crystal, case, theory, remark, result
"N-doped Si₃Ge (P-4m2, 2.08% of Si sites substituted, 7.5×10²⁰ cm⁻³)", "ordered alloy, periodic array of neutral dopants, site beside 4 Si, at the undoped r2SCAN lattice, site symmetry m, no spin-orbit coupling", LAK on r2SCAN geometries, not checked against measurements, magnetic moment per dopant 1 μB; magnetic moment on N 0.06 μB; magnetic moment on N's neighbors 0.26 μB
heavily doped β-Ga₂O₃ (C2/m) in which Ti occupies 2.5% of the Ga positions (N_Ti = 9.5×10²⁰ cm⁻³), "uncharged dopants in a regular array, each next to 6 oxygen atoms, r2SCAN lattice as before doping, SOC ignored", LAK on r2SCAN geometries, "not checked against measurements; dopant states pin the Fermi level, so the carrier count is an estimate", magnetic moment per dopant 0.93 μB; magnetic moment on Ti 0.82 μB; magnetic moment on Ti's neighbors -0.03 μB
"In-doped 3C-SiC (F-43m, 4.5×10²⁰ cm⁻³, 0.926% of Si sites substituted)", "non-SOC calculation, ordered array of neutral impurities, host at its undoped r2SCAN lattice constants", TASK on r2SCAN geometries, not checked against measurements; its carriers are neither clearly free nor bound, magnetic moment per dopant 0.15 μB; magnetic moment on In 0.01 μB; magnetic moment on In's neighbors 0.03 μB
"Nb-doped β-Ga₂O₃ (C2/m, 4.17% of Ga sites substituted, 1.6×10²¹ cm⁻³)", "neutral dopants periodically arranged on Cs sites with 6-fold oxygen coordination, undoped lattice constants from r2SCAN, SOC omitted", TASK on r2SCAN geometries, "not checked against measurements; dopant states pin the Fermi level, so the carrier count is an estimate", magnetic moment per dopant 1.84 μB; magnetic moment on Nb 1.47 μB; magnetic moment on Nb's neighbors -0.08 μB
"W-doped β-Ga₂O₃ (C2/m, 8.33% of Ga sites substituted, 3.2×10²¹ cm⁻³)", "neutral dopants periodically arranged on Cs sites with 6-fold oxygen coordination, undoped lattice constants from r2SCAN, SOC omitted", TASK on r2SCAN geometries, not checked against measurements, magnetic moment per dopant 3 μB; magnetic moment on W 2.41 μB; magnetic moment on W's neighbors 0.01 μB
SnO₂ (P42/mnm) with a substitutional molybdenum concentration of 1.7×10²¹ cm⁻³ (6.25% of the tin positions), "non-SOC calculation, ordered array of neutral impurities, host at its undoped r2SCAN lattice constants", HSE06 on r2SCAN geometries, not checked against measurements, magnetic moment per dopant 2 μB; magnetic moment on Mo 1.71 μB; magnetic moment on Mo's neighbors 0.01 μB
"Si₃Ge:N (P-4m2, 4.17% of Si sites, [N] = 1.5×10²¹ cm⁻³)", "ordered alloy, periodic array of neutral dopants, site beside 4 Si, at the undoped r2SCAN lattice, site symmetry m, no spin-orbit coupling", r²SCAN, "not checked against measurements; another form is close in energy, and other methods may prefer it", magnetic moment per dopant 1 μB; magnetic moment on N 0.06 μB; magnetic moment on N's neighbors 0.24 μB
"hexagonal SiC (4H, P6₃mc) containing 7.6×10²⁰ N atoms/cm³ in place of 1.56% of the Si atoms", "dopants: neutral and periodic, site: quasi-cubic, neighbors: 4 C, lattice: undoped r2SCAN, site symmetry: m, SOC: off", r²SCAN, "not checked against measurements; another form is close in energy, and other methods may prefer it", magnetic moment per dopant 1 μB; magnetic moment on N 0.22 μB; magnetic moment on N's neighbors 0.28 μB
heavily In-doped 4H-SiC (P6_3mc) with 6.25% substitution on the Si sublattice (3.0×10²¹ cm⁻³), "periodic supercell, dopant charge state q = 0, h site next to 4 C, undoped r2SCAN cell parameters, site point group 3m, SOC not included", LAK on r2SCAN geometries, "not checked against measurements; another form is close in energy, and other methods may prefer it; its carriers are neither clearly free nor bound", magnetic moment per dopant 0.61 μB; magnetic moment on In 0.09 μB; magnetic moment on In's neighbors 0.32 μB
3C-SiC (F-43m) with Al on 3.7% of the C sites (1.8×10²¹ cm⁻³), "periodic array of neutral dopants, at the undoped r2SCAN lattice, no spin-orbit coupling", LAK on r2SCAN geometries, not checked against measurements, magnetic moment per dopant 0.98 μB; magnetic moment on Al 0.15 μB; magnetic moment on Al's neighbors 0.21 μB
InGaZnO4 (R3m) with Ta on 25% of the Ga sites (3.1×10²¹ cm⁻³), "crystal with Ga and Zn in separate layers, periodic array of neutral dopants, at the undoped r2SCAN lattice, no spin-orbit coupling", TASK on r2SCAN geometries, not checked against measurements, magnetic moment per dopant 0.94 μB; magnetic moment on Ta 0.71 μB; magnetic moment on Ta's neighbors -0.07 μB
SnO₂ (P42/mnm) with a substitutional tungsten concentration of 1.7×10²¹ cm⁻³ (6.25% of the tin positions), "non-SOC calculation, ordered array of neutral impurities, host at its undoped r2SCAN lattice constants", HSE06 on r2SCAN geometries, "not checked against measurements; dopant states pin the Fermi level, so the carrier count is an estimate", magnetic moment per dopant 2 μB; magnetic moment on W 1.51 μB; magnetic moment on W's neighbors -0.02 μB
F-43m InP with [Ge_In] = 1.2×10²¹ cm⁻³ (6.25% of In sites), "periodic doping, neutral charge state, lattice vectors held at pristine r2SCAN+rVV10 values, SOC off", r²SCAN, not checked against measurements; its carriers are neither clearly free nor bound, magnetic moment per dopant 0.15 μB; magnetic moment on Ge 0.02 μB; magnetic moment on Ge's neighbors 0.04 μB
SnO₂ (P42/mnm) with a substitutional molybdenum concentration of 1.1×10²¹ cm⁻³ (4.17% of the tin positions), "non-SOC calculation, ordered array of neutral impurities, host at its undoped r2SCAN lattice constants", HSE06 on r2SCAN geometries, not checked against measurements, magnetic moment per dopant 2 μB; magnetic moment on Mo 1.70 μB; magnetic moment on Mo's neighbors 0.01 μB
R3m InGaZnO₄ with 25% of the Ga atoms replaced by Nb (3.1×10²¹ cm⁻³), "gallium and zinc occupying different crystal layers, neutral dopant superlattice, r2SCAN cell parameters of the undoped host, site symmetry m (Cs), SOC excluded", TASK on r2SCAN geometries, "not checked against measurements; another form is close in energy, and other methods may prefer it; its carriers are neither clearly free nor bound", magnetic moment per dopant 1.55 μB; magnetic moment on Nb 1.06 μB; magnetic moment on Nb's neighbors -0.03 μB
F-43m InP with [Sn_In] = 1.2×10²¹ cm⁻³ (6.25% of In sites), "periodic doping, neutral charge state, lattice vectors held at pristine r2SCAN+rVV10 values, SOC off", TASK on r2SCAN geometries, not checked against measurements; its carriers are neither clearly free nor bound, magnetic moment per dopant 0.76 μB; magnetic moment on Sn 0.12 μB; magnetic moment on Sn's neighbors 0.27 μB